optPBE-vdW predicts that CoCuSn₆ in R3̄ has a formation energy of 0.07 eV/atom.

DFT-PBEsol gives Zr2Sn in P63/mmc a formation energy of -0.56 eV/atom.